At the r²SCAN with HSE06 band edges level, O vacancy in Bi4V2O11 (P-1) (site 2i at 0.44 0.81 0.14) (remark: further charges may be stable) shows an emission linewidth at 300 K for hole capture by the +1 charge state of 0.56 eV.
At the r²SCAN+rVV10 level, a neutral phosphorus vacancy defect in K3InP2 (#72) (P-rich growth conditions) shows a formation energy before geometry optimization of 2.67 eV and a ΔM_tot of 1 Bohr magnetons.
According to r²SCAN+U, a neutral O vacancy in Ba2Ti13O22 (P21) (site 2a at 0.38 0.16 0.63, O-rich) has a formation energy of 6.15 eV.
At the r²SCAN with HSE06 band edges level, F on N's site in Ba2BN2F (Pnma) (site 4c at 0.31 0.25 0.74) shows an unpaired electron count at charge +2 of 0.00, an unpaired electron count at charge 0 of 0.00, an unpaired electron count at charge -1 of 1 and an unpaired electron count at charge -2 of 2.
According to r²SCAN with HSE06 band edges, sulfur on the selenium site in Cu2ZnGeSe2S2 (#31) (under the most favorable growth conditions for the defect) has an energy of defect formation with the Fermi level at the gap centre of 0.01 eV.
At the r²SCAN with HSE06 band edges level, a samarium atom occupying an antimony lattice site in BaSb2B2O7 (#155) (remark: 4f levels left out) shows a (0/1+) defect level above the top of the valence band of 0.57 eV and a (0/1+) defect level below the bottom of the conduction band of 3.02 eV.
At the DFT (r2SCAN) level, the Ca2Fe7O11 (001) surface (#12) (terminated by O over Fe, from the bulk band edges) shows an IP of 4.95 eV.
At the DFT (r2SCAN) level, the CaLaPdAu (001) surface (#38) (terminated by La over Pd and, on the other side, terminated by Ca over Au) shows an averaged surface energy E_surf of 0.70 J/m² and an isotropic part of the mean tensile surface stress of 1.0 N/m.
At the DFT (r2SCAN) level, the Pt–Sr antisite pair in SrPt4P6 (#15) (charge: 0) shows an antisite pair formation energy (nearby sites) of 6.36 eV.
According to r²SCAN+rVV10 with HSE06 band edges, interstitial strontium in SrCa2Se3 (#164) (remark: further charges may be stable) has a (1+/2+) defect level above the top of the valence band of 2.78 eV, a (1+/2+) defect level below the bottom of the conduction band of 0.19 eV, a (0/1+) defect level above the top of the valence band of 2.92 eV and a (0/1+) defect level below the bottom of the conduction band of 0.05 eV.
At the r²SCAN+rVV10 level, a random alloy of Sn0.938Mn0.062S (Pnma) shows an E_f of -0.53 eV atom⁻¹.
At the r²SCAN with HSE06 band edges level, Ho on Ta's site in HoTaO4 (C2/c) (remark: further charges may be stable) shows a luminescence band width at 300 K for capture of an electron by the defect with charge -1 of 0.63 eV.
At the r²SCAN+rVV10 with HSE06 band edges level, tellurium on the arsenic site in CuGa3As2Te2 (#115) shows a (0/1+) defect level above the top of the valence band of 0.92 eV and a (0/1+) defect level below the bottom of the conduction band of 0.01 eV.
According to DFT (r2SCAN), the YSc2InO (100) surface (#123) (terminated by ScIn over YScO) has a work function Φ of 3.37 eV.
According to DFT (r2SCAN), the L10 iron palladium (001) surface (#123) (terminated by Pd over Fe) has a work function Φ of 4.62 eV.
According to hybrid DFT (HSE06), a magnesium atom occupying a copper lattice site in BaCuScTe2Se (#63) (remark: further charges may be stable) has a (0/1+) defect level above the top of the valence band of 1.00 eV and a (0/1+) defect level below the bottom of the conduction band of 0.02 eV.